When self-trapped holes (a peroxide at charge +2) in amorphous InGaZnO4 of low density (5.53 g/cm³) (n-type limit (EF at the CBM), versus the ideal film) is calculated with DD-PBE0 (remark: a learned potential made the glass; not checked against measurements, and a related check on crystals missed), the formation-energy standard deviation over sites, Fermi level set at the VBM, charge +2 is 0.47 eV.
When Ru_Ti in rutile titanium dioxide (charge +3, spin 1/2, about Cs symmetry, nucleus: Ti with 6 O at 1.84 to 2.11 Å, 3.09 Å from the atom with the most spin, mean of 2 alike) is calculated with DFT-HSE06 (remark: hardly checked against measurements for such a metal), the ⁴⁷Ti Fermi contact term a_iso is -9.78 MHz and the A_dip(⁴⁷Ti) (A∥ = A_iso + 2A_dip) is -1.72 MHz.
When a nearest-neighbor V_O–Zn_Ga pair in beta-gallium oxide in C2/m (charge 0, spin 1/2, on the O site with 3 Ga at a mean 1.91 Å and the Ga site with 6 O at a mean 2.00 Å, about C1 symmetry, nucleus: O with 3 Ga at 1.85 to 1.91 Å, 3.47 Å from the atom with the most spin) is calculated with PBEsol on HSE06 geometries (remark: this charge is never the stable one), the ¹⁷O hyperfine coupling (Axx + Ayy + Azz)/3 is -19.6 MHz, the anisotropic ¹⁷O hyperfine coupling constant b (A∥ = a + 2b) is -1.56 MHz, the CQ(¹⁷O) is 6.86 MHz and the Voronoi atomic spin population ρ is 0.016 electrons.
We ran binary-encounter-Bethe (BEB) theory on G0W0 levels//ωB97X-D3(BJ) on gaseous PdCp(NH2) (name: amido(cyclopentadienyl)palladium) (remark: not checked against measurements) and found that its maximum total electron ionization cross section σ_max is 22.3 Å² and its electron ionization (EI) cross-section peak energy is 74 eV.